crystal & symmetry & system & functional & remark & result \\
\hline
LaNi3Zn2 & - & (110) film, about 12 Å thick (on the ordered crystal's own axes), with Cu for the outermost Ni & HSE06 & - & electronic DOS in a window of about ±0.2 eV centered on the Fermi energy 0.286 states/eV per atom \\
Au₃Ni & P4/mmm & (110) facet, 8.2 Å slab & r2SCAN & doubtful & electronic DOS in a window of about ±0.2 eV centered on the Fermi energy 0.983 states/eV per atom \\
ZnRu₆V₅ & Cmmm & (010) facet, 12.6 Å slab & SG4 & - & electronic DOS in a window of about ±0.2 eV centered on the Fermi energy 0.899 states/eV per atom \\
AlGaPt₂Sr & I-4m2 & - & WC & - & electronic DOS in a window of about ±0.2 eV centered on the Fermi energy 0.459 states/eV per atom \\
Zr2TiCu & P4/mmm & (110) surface, 8.7 Å film & MS-PBEl & - & electronic DOS in a window of about ±0.2 eV centered on the Fermi energy 1.266 states/eV per atom \\
Au₆RhZr₂ & C2/m & (001) facet, 12.5 Å slab & TASK & - & electronic DOS in a window of about ±0.2 eV centered on the Fermi energy 0.480 states/eV per atom \\
Sc₂BaAs₂ & I4/mmm & (101) facet, 12.5 Å slab & PBEsol & - & electronic DOS in a window of about ±0.2 eV centered on the Fermi energy 1.139 states/eV per atom \\
In₈Ag & I4/mmm & (100) facet, 19.6 Å slab & LDA & - & electronic DOS in a window of about ±0.2 eV centered on the Fermi energy 0.415 states/eV per atom \\
MnCoSn4 & - & (100) film, about 10 Å thick & PBEsol & - & electronic DOS in a window of about ±0.2 eV centered on the Fermi energy 0.712 states/eV per atom; spin polarization ratio near the Fermi energy -14.13 %; max. atomic spin moment ms 3.115 μ_B \\
Mn₅WTa₄ & P4/mmm & (101) facet, 11.8 Å slab & HSE12 & - & electronic DOS in a window of about ±0.2 eV centered on the Fermi energy 0.252 states/eV per atom \\
AuV₆ & - & (10-10)-oriented film, parent-cubic {541} orientation, thickness of about 10 Å, with replacement of the outermost vanadium by manganese & PBEsol & - & electronic DOS in a window of about ±0.2 eV centered on the Fermi energy 1.150 states/eV per atom \\
Ta3NbV & C2/m & (100) surface, 13.2 Å film & PBEsol & - & electronic DOS in a window of about ±0.2 eV centered on the Fermi energy 1.525 states/eV per atom \\
Pd₆Ca₂Ge₃ & P-62m & (10-10) facet, 12.6 Å slab & WC & - & electronic DOS in a window of about ±0.2 eV centered on the Fermi energy 0.459 states/eV per atom \\
RhNb₅Ta₄ & P4/mmm & - & r2SCAN & - & electronic DOS in a window of about ±0.2 eV centered on the Fermi energy 1.051 states/eV per atom \\
Pt₂TaSe₃Te₃ & Cm & - & r2SCAN & - & electronic DOS in a window of about ±0.2 eV centered on the Fermi energy 0.456 states/eV per atom \\
Cu₅Pd₄ & I4/mmm & (100) facet, 8.0 Å slab & SOGGA & - & electronic DOS in a window of about ±0.2 eV centered on the Fermi energy 0.712 states/eV per atom \\
Zr3Fe & P4/mmm & (110) surface, 9.0 Å film & MS-B86bl & - & electronic DOS in a window of about ±0.2 eV centered on the Fermi energy 1.038 states/eV per atom; spin polarization ratio near the Fermi energy -0.36 % \\
In₂Zr₆N & Fm-3m & (111) facet, 20.6 Å slab & LDA & - & electronic DOS in a window of about ±0.2 eV centered on the Fermi energy 1.253 states/eV per atom \\
Ir₄FeRu₄ & I4/mmm & (100) facet, 8.0 Å slab & PBEsol & - & electronic DOS in a window of about ±0.2 eV centered on the Fermi energy 1.312 states/eV per atom; spin polarization ratio near the Fermi energy -3.50 %; max. atomic spin moment ms 2.322 μ_B \\
FeNbP & Pnma & (010) facet, 3.6 Å slab & PBEsol+SOC & - & electronic DOS in a window of about ±0.2 eV centered on the Fermi energy 0.991 states/eV per atom; max. atomic spin moment ms 0.893 μ_B; magnitude of the largest atomic orbital magnetic moment 0.035 μ_B \\
Cr₃N & P6₃22 & (11-20) facet, 9.2 Å slab & HSE12s & - & electronic DOS in a window of about ±0.2 eV centered on the Fermi energy 0.467 states/eV per atom \\
Pd₁₃Rh₂ & P-1 & (001) facet, 7.6 Å slab & HSE06 & - & electronic DOS in a window of about ±0.2 eV centered on the Fermi energy 0.507 states/eV per atom; spin polarization ratio near the Fermi energy -62.31 %; max. atomic spin moment ms 1.701 μ_B \\
Sn₂Nb₂ZrHf & I4mm & (100) facet, 4.0 Å slab & r2SCAN & - & electronic DOS in a window of about ±0.2 eV centered on the Fermi energy 1.292 states/eV per atom \\
CuHfGe₂ & P4/nmm & (100) facet, 5.6 Å slab & PBEsol & - & electronic DOS in a window of about ±0.2 eV centered on the Fermi energy 0.677 states/eV per atom \\